Calculated properties

- H/Si(001)-(2×1) (fully covered apart from the reacting sites), band of the antisymmetric B-H stretch of BH2 bonded to two Si (one mode per cell) at the reacting site after the step BH3(g) → BH2* + H* (at neighbouring atoms of two dimers in one row (bare Si and bare Si)), 2.4 nm² cell: DFT (PBEsol) (remark: not checked against measurements; the product may have lower forms) out-of-plane IR intensity per cell 3.9 km/mol
- (101)-oriented alpha-cristobalite SiO$_{2}$ with 4.9 Q3 Si-OH surface sites per nm², band of the C-C stretch of CH bonded to two C and Hf (the higher in wavenumber of 2 such; 2 modes per cell) at the reacting site before the step O-Hf(C5H5)(NMe2)(OH)* + H2O → O-Hf(C5H5)(OH)2* + HNMe2 (earlier: HfCp(NMe2)3 binds at O-H and loses NMe2 as HNMe2, then H2O replaces the grafted group's NMe2 with OH, releasing HNMe2), 1.6 nm² cell: DFT (PBEsol) (remark: not checked against measurements; rough, from few k-points) IR intensity per cell summed over both in-plane directions 1.4 km/mol
- amorphous InGaZnO$_{4}$ slab bearing 6.9 OH per square nanometer of surface, band of the bend of OH bonded to Ga (one mode per cell) at the reacting site before the step O-Si(SiCl3)Cl2* + H2O → O-Si(SiCl3)Cl(OH)* + HCl (earlier: Si2Cl6 binds at O-H and loses Cl as HCl; SiCl3 = trichlorosilyl), 1.2 nm² cell: DFT (PBEsol) (remark: not checked against measurements; one small patch, and a learned potential made the glass; rough, from few k-points) IR intensity per cell summed over both in-plane directions 97 km/mol
- bare Rh(111), band of the antisymmetric deformation of CH3 bonded to two Rh (the higher in wavenumber of 2 such; one mode per cell) at the reacting site before the step Me* + H* → CH4 (earlier: CH4 dissociates at a bond to H), 1.0 nm² cell: r2SCAN+rVV10 (remark: not checked against measurements) out-of-plane IR intensity per cell 0.0 km/mol